{"formula": "Sc3FeC4", "sg": "Immm", "xc": "HISS", "calculated band-gap energy [eV]": 0.00, "observed": "band gap 0 eV (a metal, no gap)"}
{"formula": "TaGeTe₄", "sg": "Cmc2₁", "case": "2D sheet, 1 layer", "xc": "HSE06+D3(BJ)", "calculated band-gap energy [eV]": 0.00}
{"formula": "TaPd2Cu", "sg": "P4/mmm", "case": "(110) surface, 8.0 Å film", "xc": "LDA", "calculated band-gap energy [eV]": 0.00}
{"formula": "Ba-Ag-Zn compound BaAg₅Zn₂", "sg": "Immm", "xc": "HSE06", "calculated band-gap energy [eV]": 0.00}
{"formula": "Y3GaSi3", "sg": "Imm2", "case": "(010) surface, 10.4 Å film", "xc": "HSE06", "calculated band-gap energy [eV]": 0.00}
{"formula": "Al₃PdCa₂SrGe₂", "sg": "Amm2", "xc": "HSE06", "calculated band-gap energy [eV]": 0.00}
{"formula": "Sr-Ca-Mg-Au compound SrCa₂MgAu₄", "sg": "R-3m", "xc": "rMS-RPBEl", "calculated band-gap energy [eV]": 0.00}
{"formula": "Co-Pd-Ni compound CoPdNi₂", "sg": "I-4m2", "case": "(100) facet, 5.4 Å film", "xc": "PBEsol+DMFT", "calculated band-gap energy [eV]": 0.00}
{"formula": "AlB2-type MgB2", "sg": "P6/mmm", "case": "(10-11) surface, 10.6 Å film", "xc": "HSEsol", "calculated band-gap energy [eV]": 0.00, "observed": "bulk MgB2 (P6/mmm): band gap 0 eV (a metal, no gap)"}
{"formula": "Hf-Ir-Co-Al compound HfIrCoAl", "sg": "F-43m", "xc": "r²SCAN", "calculated band-gap energy [eV]": 0.00}
{"formula": "KLiZnTe2", "sg": "C2/m", "case": "(100) surface, 12.0 Å film", "xc": "PBEsol", "calculated band-gap energy [eV]": 1.51}
{"formula": "potassium manganese mercury chloride (K₂MnHgCl₆)", "sg": "P-1", "xc": "PBEsol", "remark": "not the ground state; doubtful: the cells may differ in a second way, such as a distortion that only some of them made, so their differences needn't come from the stated change", "calculated band-gap energy [eV]": 0.25}